Simulation summary

DFT (LDA) run on NbSe2Br2 (P-1), free-standing 2D crystal, 2 monolayers finished: ionization energy = 5.35 eV
r2SCAN+rVV10 run on Sb2SeTe2 (R3m), free-standing 2D crystal, 1 monolayer (remark: doubtful) finished: ionization energy = 5.63 eV
DFT (r2SCAN) run on PtZrSe2Te2, free-standing 2D crystal (remark: doubtful) finished: ionization energy = 5.00 eV
DFT (PBE) run on MgSiN2 (P3m1), (11-20) surface plane, 7.8 Å thin film finished: ionization energy = 4.79 eV
r2SCAN+D3(BJ)-ATM run on NbNaO3, (10-11) thin film, thickness ≈ 9 Å finished: ionization energy = 6.75 eV
PBEsol+D3(BJ) run on As2Sb2SeTe2S3, free-standing 2D crystal (remark: doubtful) finished: ionization energy = 5.14 eV
HSE06@PBE run on Zn2Hg2CdTe5 (Cm), (010) surface plane, 6.6 Å thin film finished: ionization energy = 5.45 eV
optB86b-vdW run on GeSiO4 (P21), (100) surface, 13.2 Å film finished: ionization energy = 7.08 eV